DFT results

(110)-oriented Ni2CuAl3 surface (P4/mmm, No. 123), 4.1 Å thick layer by r2SCAN -> computed band gap 0.00 eV
Au2Cu3In (P-62m), (10-10) surface, 8.5 Å film by optPBE-vdW -> work function 5.10 eV
Ga5Al2P3As4 (P1, No. 1), substitutional Ge impurity at the Al site (next to 4 As), substituted fraction x = 1/4 by HSE06 -> computed widest gap near the Fermi level 1.526 eV, computed gap between filled and empty levels 0.000 eV
HfPtSi (Pnma), Ag substituting for Hf, 1 in 8 by LDA (remark: doubtful: it includes the strain energy of another functional's geometry) -> substitution energy 3.25 eV